Calculated properties

compound	space group	case	theory	remark	magnetic moment [Bohr magnetons per atom]	lab value
Rb2PuO2Cl4	No. 12	-	HSE06	-	0.22	-
MoMnTe4	No. 164	-	rev-vdW-DF2	-	0.44	-
MnFe4Pt15	No. 123	-	PBEsol	-	1.06	-
CrNi5Cu2	No. 139	-	WC	-	0.19	-
CoIn2TiO6	No. 146	+2.25% biaxial strain in the (0001) plane	HSE06	-	0.30	-
V3FeAl2C2	No. 156	-2% biaxial strain in the (0001) plane	PBEsol	-	0.20	-
Ru2IrCo3Ni2	No. 47	-	PBEsol+SOC	-	0.69	-
tetragonal perovskite SRO	No. 140	at 3 GPa	LDA+SOC	-	0.24	SrRuO3 (GdFeO3-type orthorhombic perovskite, Pnma) at ambient pressure: saturation moment per atom 0.32 μB (approximate)
europium diiodide	No. 62	-	PBEsol+SOC	-	2.32	-
AgNi2AsO6	No. 146	spins ferromagnetic	r2SCAN	-	0.20	-
GdSH	P4/nmm	at 4 GPa	r²SCAN+SOC	-	2.33	-
Mn2Co3Pt4Ni3	No. 10	+4.5% biaxial strain in the (001) plane	MGGAC	-	1.46	-
CrIn2Se2S2	No. 74	spins alternating (110) planes	HSE06	-	0.00	-
Ru2Ir3Co	No. 38	+2% uniaxial strain along [100]	rSCAN	-	0.36	-
AgTlVF6	F-43m	-	PBEsol	-	0.11	-
Fe7Mn3PdNi3	No. 99	-	r2SCAN	-	2.40	-
USnS	No. 129	-	PBEsol+SOC	-	0.58	-
CsTlRuBr6	No. 216	-	TM	-	0.22	-
Co2NiPd	P4/nmm	-	HSE06	-	1.21	-
Mn3Co2Pt3Ni4	No. 10	+3.38% shear strain between [100] and [010]	r2SCAN	-	1.56	-
plutonium tribromide	-	sheet	HSE12	-	1.25	-
Ni4In	No. 74	-	PBEsol	-	0.17	-
UCo5Si3	No. 123	+2.25% biaxial strain in the (001) plane, other dimensions held	r2SCAN	doubtful	0.45	-
HfNbMn3Ge4	Fmm2	-	PBEsol	-	0.56	-